* beryllium zinc sulfide BeZnS2 (space group P-4m2), uniaxial strain ∥ [001]: -3.6%: DFT-PBEsol mean transverse strain 1.326 %
* scandium copper sulfide ScCuS2 (space group P3m1), uniaxial strain ∥ [0001]: +0.8%: DFT-PBEsol mean transverse strain -0.213 %
* CaC2-I (space group I4/mmm), +1% uniaxial strain along [110]: DFT-r2SCAN mean transverse strain -0.122 %
* hexagonal NbB2, uniaxial strain ∥ [0001]: +0.5%: DFT-PBEsol mean transverse strain -0.126 %
* scandium indium nitride Sc2InN3 (space group I4/mmm), uniaxial strain ∥ [001]: +1.2%: DFT-PBEsol mean transverse strain -0.285 %
* 2H-ZnS, uniaxial strain ∥ [0001]: -1%: DFT-PBEsol mean transverse strain 0.251 %
* 3R-GaCuO2, uniaxial strain ∥ [0001]: +3.6%: DFT-PBEsol mean transverse strain -0.995 %
* magnesium beryllium nitride MgBe2N2 (space group P-3m1), uniaxial strain ∥ [0001]: -0.5%: DFT-PBEsol mean transverse strain 0.069 %
* ordered Sc0.5Al0.5N (space group R3m), uniaxial strain ∥ [1-100]: +1%: DFT-PBEsol mean transverse strain -0.282 %
* MoP (space group P-6m2), -0.5% uniaxial strain along [11-20]: DFT-PBEsol mean transverse strain 0.127 %
* T2-Al2MgC2, uniaxial strain ∥ [11-20]: +1%: DFT-PBEsol mean transverse strain -0.246 %
* calcium zinc phosphide CaZn2P2 (space group P-3m1), uniaxial strain ∥ [0001]: -1%: DFT-PBEsol mean transverse strain 0.184 %
* RuO2 (space group P42/mnm), -0.5% uniaxial strain along [001]: DFT-PBEsol mean transverse strain 0.190 %
* SiC (space group P3m1), uniaxial strain ∥ [1-100]: +2%: DFT-PBEsol mean transverse strain -0.266 %
* layered alpha-AlLiO2, uniaxial strain ∥ [0001]: -4.5%: DFT-PBEsol mean transverse strain 0.386 %
* MgZnO2 (space group R3m), +2.25% uniaxial strain along [11-20]: DFT-PBEsol mean transverse strain -0.840 %
* AlBNP (space group P3m1), -1% uniaxial strain along [1-100]: DFT-PBEsol mean transverse strain 0.170 %
* sodium nitride NaN3 (space group R-3m), uniaxial strain ∥ [0001]: +3%: DFT-r2SCAN mean transverse strain -1.102 %
* AlNb2C MAX phase (space group P63/mmc), uniaxial strain ∥ [0001]: +1.2%: DFT-PBEsol mean transverse strain -0.335 %
* NiAs-type SnCu (space group P63/mmc), -1% uniaxial strain along [0001]: DFT-PBEsol mean transverse strain 0.255 %
* D022 Al3V (space group I4/mmm), uniaxial strain ∥ [110]: +3%: DFT-r2SCAN mean transverse strain -0.331 %
* wurtzite ZnO (space group P63mc), +0.75% uniaxial strain along [0001]: DFT-PBEsol mean transverse strain -0.256 %
* B2NP (space group P3m1), uniaxial strain ∥ [1-100]: +0.8%: DFT-PBEsol mean transverse strain -0.109 %
* beryllium mercury sulfide BeHgS2 (space group R3m), uniaxial strain ∥ [0001]: +2.4%: DFT-PBEsol mean transverse strain -0.866 %
* brucite MgH2O2 (space group P-3m1), uniaxial strain ∥ [11-20]: +0.5%: PBE+D3(BJ) mean transverse strain -0.100 %
* ordered In0.5Ga0.5N (space group R3m), uniaxial strain ∥ [0001]: +2.4%: DFT-PBEsol mean transverse strain -0.543 %
* rhombohedral NbKO3, uniaxial strain ∥ [0001]: +1%: DFT-PBEsol mean transverse strain -0.209 %
* AlBP2 (space group R3m), +2% uniaxial strain along [11-20]: DFT-PBEsol mean transverse strain -0.372 %
* alpha-quartz SiO2 (space group P3121), uniaxial strain ∥ [0001]: +2.4%: DFT-PBEsol (remark: doubtful) mean transverse strain -0.060 %
* Al3AsSb2 (space group P3m1), uniaxial strain ∥ [0001]: -1.5%: DFT-PBEsol mean transverse strain 0.352 %
* indium aluminum nitride In2AlN3 (space group P-3m1), uniaxial strain ∥ [0001]: +2.4%: DFT-PBEsol mean transverse strain -0.423 %
* wurtzite AlN, uniaxial strain ∥ [1-100]: -3%: DFT-PBEsol mean transverse strain 0.792 %